First-principles data

gaseous MnOCl, name: chlorooxomanganese | B2GP-PLYP-D3(BJ)//ωB97X-D3(BJ) (remark: not checked against measurements; a ground state's spin is unsure) | ionization energy (adiabatic, cation rearranged): 9.89 eV
wurtzite AlN, Ga replacing Al neighboring an interstitial H atom (Ga_Al–Hᵢ), charge -1, atom: N with 3 Al at 1.85 to 1.92 Å and 1 Ga at 1.94 Å, 1.9 Å from the defect | PBEsol ΔSCF on r2SCAN geometries (remark: such values missed their lab check) | N 1s core-level shift relative to the perfect crystal: -0.56 eV
amorphous oxide with a metal composition of In:Ga:Zn = 1:3:2, O vacancy (charge +1; the missing O was bonded to 2 Ga and 1 Zn; nearest metals Zn at 2.0 Å, Ga at 2.3 Å, Ga at 2.4 Å, Ga at 3.0 Å and In at 3.4 Å) | LAK on r2SCAN geometries (remark: not checked against measurements; a learned potential made the glass; this form is never the stable one in HSE06) | RMS field spread σB of the whole In, Ga and H EPR hyperfine pattern about its center of gravity: 252.2 mT | standard deviation of the full EPR spectrum due to In, Ga and H hyperfine splittings excluding the largest-contributing nucleus: 32.1 mT | spin participation ratio (as a fraction of a cell of about 170 atoms): 0.050
amorphous indium zinc oxide (1:1 In:Zn) with one O replaced by F, at an O site originally bonded to Zn at 1.96 Å, In at 2.09 Å, In at 2.14 Å, Zn at 2.22 Å, Fermi level at the conduction band minimum, against ½F2 and ½O2 | DD-PBE0 (remark: a learned potential made the glass; not checked against measurements; one site in one model) | energy required to form the defect in charge state +1: -1.30 eV
Zn in place of one Al atom 2.8 Å below the Al-terminated RuAl(100) surface | RPBE on rescaled rev-vdW-DF2 geometries (remark: the same calculation in rev-vdW-DF2 missed its lab check on pure metals) | substitutional energy of Zn at the Al site (μ_Zn and μ_Al from the pure solids): 1.55 eV | ΔE_seg (this site minus the equivalent site at 5.8 Å depth): -0.17 eV
Ca-Au-In compound CaAuIn₂ in No. 63, r2SCAN-relaxed structure, a < c < b | HSE06 hybrid DFT | ballistic conductance per unit area across the (001) plane: 0.353 ×10¹⁵ S/m² | ballistic conductance per unit area across the (100) plane: 0.409 ×10¹⁵ S/m² | ballistic conductance per unit area across the (010) plane: 0.318 ×10¹⁵ S/m² | ballistic conductance per unit area across the (110) plane: 0.400 ×10¹⁵ S/m² | ballistic conductance per unit area across the (101) plane: 0.401 ×10¹⁵ S/m² | ballistic conductance per unit area across the (011) plane: 0.355 ×10¹⁵ S/m²
decomposition of adsorbed RhCl(CO)₂ to adsorbed RhCl(CO) and adsorbed CO on Rh(111) with 9.9 preadsorbed Si atoms per nm², surface cell area 1.01 nm² | optB88-vdW//rev-vdW-DF2 (remark: the same calculation in rev-vdW-DF2 missed its lab check on clean surfaces' barriers) | saddle-point energy with respect to the gaseous reactant: -2.66 eV | ΔΔE_TS (covered − clean, each vs. gas phase): 0.60 eV
amorphous InGaZnO4, O atom (bonded to 3 In and 1 Zn; 2.65 Å from the defect) at interstitial H (charge +1; as a hydroxyl; nearest metals Zn at 2.2 Å, In at 2.5 Å, In at 2.6 Å, Ga at 2.6 Å and In at 2.7 Å) | r2SCAN meta-GGA (remark: such values missed their lab check; a learned potential made the glass) | ¹⁷O NMR quadrupolar coupling parameter C_Q: -1.81 MHz | asymmetry parameter η of the electric field gradient tensor: 0.87
bare W(110) surface, reaction Zr(NMe2)4 → C8H23N4Zr* + H* (by C-H scission; Zr(NMe2)4 = tetrakis(dimethylamido)zirconium) at a full inhibitor layer of butanethiol (bound by BuSH → C4H9* + S* + ½ H2; 2.7 per nm²), 1.48 nm² supercell, gas pressure 10 Pa | transition-state theory on optB88-vdW//r2SCAN+rVV10 (remark: not checked against measurements; with estimated vibrations) | activation energy of the reaction from the adsorbed state, from the local Arrhenius slope at 250 °C: 0.34 eV | lg(k/s⁻¹) for the reaction starting from the adsorbed state, 250 °C: 4.7 | log10 of the rate constant of the reverse reaction in s⁻¹ at 250 °C: 8.0 | log10 of the fraction of impinging molecules that react at 250 °C: -6.0
single Zn atom on freestanding pristine monolayer 1T-ZrS₂ | rev-vdW-DF2 on r2SCAN+rVV10 geometries (remark: the same calculation in r2SCAN+rVV10 missed its lab check; may not be converged) | −ΔE_ads at the most stable site, relative to the free atom: -0.05 eV | energy at the penetration transition state, referenced to the free atom: 2.54 eV
generalized stacking fault at half of the 1/6[11-2] displacement on (111) in a random fcc Al₀.₉₁₇Ag₀.₀₈₃ alloy, segregation not included | r2SCAN meta-GGA (remark: not checked against measurements) | E_GSF: 198 mJ/m²
wurtzite AlN doped with 16.7% Lu on the cation sites, (0001) thin film under +1% biaxial strain, one quasirandom Al₄₀Lu₈N₄₈ supercell | r2SCAN meta-GGA (remark: the same calculation in r2SCAN+rVV10 missed its lab check) | in-plane optical dielectric constant (perpendicular to c): 4.63 | ε∞,∥: 4.80